DFT results

monoclinic La2C2N4ClF in Pm, no. 6 | RS-DDH | theoretical E_gap 5.1 eV
trigonal Pb5CdS6(10-10) surface in P-3m1, no. 164, film 7.1 angstroms in thickness | HSE06 | theoretical E_gap 1.6 eV
hexagonal YRh2Sn(10-10) surface in P63/mmc, no. 194, film 3.8 angstroms in thickness | HSE06 (remark: doubtful: it includes the strain energy of another functional's geometry) | surface energy σ 1.7 J/m^2
monoclinic SrCa4Au2 in P21/m, no. 11 | PBEsol | formation enthalpy -0.5 eV atom⁻¹
hexagonal CrP in P-6m2, no. 187, S_P defect, with 12.5% sulfur | PBEsol | electronic density of states near the Fermi level (within about 0.4 eV) 0.565 states/eV per atom
1T-HfS2, Cr_Hf defect, substitution level 1/9 | r²SCAN+rVV10 (remark: doubtful: the moment doesn't fit the electron count, so bands are partly filled on this k-mesh) | total spin magnetic moment of the cell 2.893 Bohr magnetons | largest single-site spin moment (m_max) 2.844 Bohr magnetons
Rh5Ni4 in I4/mmm, (001) surface, 7.3 Å film | r2SCAN (remark: doubtful) | E_vac − E_F 4.9 eV
monoclinic Hg3Zn2Te5 in Cm, no. 8 | HSE06 | theoretical largest energy gap near the Fermi level 0.562 eV | theoretical E_LUMO − E_HOMO 0.562 eV
Mg3Ag2Ga9 in C2/m, (100) surface, 12.0 Å film | WC (remark: doubtful) | electronic density of states near the Fermi level (within about 0.2 eV) 0.347 states/eV per atom
tetragonal In2AlPSb2 in I-4m2, no. 119, Ge_Al defect, substitution level 1/5 | PBEsol (remark: doubtful) | substitutional energy 0.9 eV
Ca4SmB3O10 in Cm, La substituting for Ca (site 1 of 2), 1 in 8 | PBEsol | total spin magnetic moment of the cell 11 Bohr magnetons | largest single-site spin moment (m_max) 5.265 Bohr magnetons
tetragonal TiPd2Zn in I4/mmm, no. 139, Zr_Ti defect, substitution level 1/8 | HSE06 (remark: doubtful: the average over energy may be far from the value at the Fermi level itself, and can even change the other way) | electronic density of states near the Fermi level (within about 0.4 eV) 0.392 states/eV per atom
hexagonal Ti(10-11) surface in P6/mmm, no. 191, film 6.8 angstroms in thickness | r2SCAN | electronic density of states near the Fermi level (within about 0.2 eV) 1.629 states/eV per atom
tetragonal Tl2SeI4 in I4/mmm, no. 139, neutral O_i defect, 28-atom supercell, referenced to the pure elements | r²SCAN+rVV10 (remark: doubtful: it includes the strain energy of another functional's geometry) | formation enthalpy -1.0 eV
orthorhombic CoPTe(010) surface in Pca21, no. 29, film 11.6 angstroms in thickness | PBEsol (remark: doubtful: the k-points may have missed a band edge, or a crossing of bands) | theoretical E_gap 0.3 eV
tetragonal Cs2TeCl4Br2 in I4/mmm, no. 139 | PBEsol | θ_D from elastic constants 130.1 K
monoclinic Ga2Al5N7(001) surface in C2/m, no. 12, film 12.8 angstroms in thickness | r²SCAN+D3(BJ)+SOC | surface energy σ 2.1 J/m^2
rhombohedral LaScTiRuO6 in R3, no. 146 | OFR2 (remark: doubtful: it includes the strain energy of another functional's geometry) | formation enthalpy -2.8 eV atom⁻¹
MoPt4 in I4/m | PET-OMat-S (machine-learned potential) | bulk modulus B 258 GPa
Ta5Co in C2/m | EAM (force field) (remark: without LO-TO splitting) | highest optical phonon frequency at Γ 193 cm-1
orthorhombic Rb2AgNbS4(010) surface in Fddd, no. 70, film 6.8 angstroms in thickness | HISS+SOC | theoretical E_gap 3.4 eV
Ni9Ag2AuC3 in P-3m1 | SevenNet-0 (machine-learned potential) | G_H 31.75 GPa | polycrystalline Young's modulus (Hill) 89.92 GPa | max. Γ phonon freq. (computed cell) 526.7 cm-1 | alloy formation enthalpy from the Pm-3m parent compounds Ni3AuC and Ni3AgC -0.926 meV atom⁻¹ | ν (Hill average) 0.416 | longitudinal wave speed c_L in a polycrystal 4.810 km s⁻¹
monoclinic MgSn4ZnO6 in Cm, no. 8, isolated sheet, layer number N = 1 | HISS | theoretical E_gap 3.6 eV
V7Ir in Im-3m | r2SCAN | volume per atom 13 Å^3/atom
hexagonal ScNi6Si6 in P6/mmm, no. 191 | r2SCAN | a-axis length 4.902 angstrom | cell length c 7.526 angstrom
tetragonal Ru5Pt4(100) surface in I4/mmm, no. 139, film 8.1 angstroms in thickness | HISS (remark: doubtful: it includes the strain energy of another functional's geometry) | surface energy σ 3.0 J/m^2
tetragonal InGaAl2N4 in P-42c, no. 112, neutral V_Ga defect, 32-atom supercell, referenced to the pure elements | r²SCAN+rVV10 | formation enthalpy 7.8 eV
tetragonal WPd5Cu4 in P4/mmm, no. 123 | WC | theoretical E_gap 0.0 eV
tetragonal Nb3Pd2 in I4/mmm, no. 139 | HSE06 | electronic density of states near the Fermi level (within about 0.4 eV) 0.601 states/eV per atom
LaHfSbO6 in P312, (11-20) surface, 10.8 Å film | r2SCAN | ionisation energy 7.1 eV
cubic Ra2Sn(111) surface in Fm-3m, no. 225, film 9.8 angstroms in thickness | r2SCAN | ionisation energy 2.1 eV
tetragonal TlCdF2Br in P4mm, no. 99 | LDA | theoretical E_gap 2.4 eV